Calculated properties

At the r²SCAN level, CdSiAsP in Cc shows an energy separation between the two highest valence bands of 0.23 eV. At the r2SCAN+rVV10 level, C18H16F4N2 in P-1, #2 shows an energy separation between the two highest valence bands of 0.00 eV. According to r2SCAN+rVV10, C12H15F3N4O2Sn in P-1, #2 has an energy separation between the two highest valence bands of 0.06 eV. At the r2SCAN+rVV10 level, BiRb4Cs2Sb in P-6m2, #187 shows an energy separation between the two highest valence bands of 0.04 eV. At the r²SCAN level, CsAuSiH6 in P1 shows an energy separation between the two highest valence bands of 0.08 eV. At the r²SCAN level, LiTmO2 in Pnma shows an energy separation between the two highest valence bands of 0.00 eV. According to r²SCAN, Ca2Te2O7 in Cm, #8 has an energy separation between the two highest valence bands of 0.34 eV. According to r2SCAN+rVV10, C14H14Cl2N4Zn in P21, #4 has an energy separation between the two highest valence bands of 0.00 eV. At the r²SCAN level, Na4CaSi2Se6 in C2 shows an energy separation between the two highest valence bands of 0.17 eV. At the r²SCAN level, BeZnGe2N4 in I-4, #82 shows an energy separation between the two highest valence bands of 0.00 eV. According to r²SCAN, Mg2GeSe4 in Pnma has an energy separation between the two highest valence bands of 0.00 eV. At the r²SCAN level, Ho2SmLi3S6 in C2/m, #12 shows an energy separation between the two highest valence bands of 0.08 eV. According to r²SCAN, HgAg2SiS4 in I-42m, #121 has an energy separation between the two highest valence bands of 0.48 eV. According to r²SCAN, BaBr2·H2O in Pnma, #62 has an energy separation between the two highest valence bands of 0.03 eV. According to r2SCAN+rVV10, Ga2MgH2F6 in P-3m1, #164 has an energy separation between the two highest valence bands of 0.07 eV. According to r2SCAN+rVV10, C6H4N2O2S in P21/c, #14 has an energy separation between the two highest valence bands of 0.00 eV. According to r2SCAN+rVV10, Pb2BaGeCl8 in P2/m, #10 has an energy separation between the two highest valence bands of 0.06 eV. At the r²SCAN level, W2Y2O9 in P21/c, #14 shows an energy separation between the two highest valence bands of 0.00 eV. At the r²SCAN level, YLi2NaAs2 in P-3m1, #164 shows an energy separation between the two highest valence bands of 0.20 eV. At the r²SCAN level, SiO2 in P21/c shows an energy separation between the two highest valence bands of 0.00 eV. At the r2SCAN+rVV10 level, ordered Cs0.5Na0.5MgSb in P4mm, #99 shows an energy separation between the two highest valence bands of 0.00 eV. At the r²SCAN level, SnMgGeO5 in C2/c, #15 shows an energy separation between the two highest valence bands of 0.18 eV. At the r2SCAN+rVV10 level, ScAgSrTe2Se in Cmcm, #63 shows an energy separation between the two highest valence bands of 0.11 eV. According to r²SCAN, MgBa2B6O12 in R-3, #148 has an energy separation between the two highest valence bands of 0.07 eV.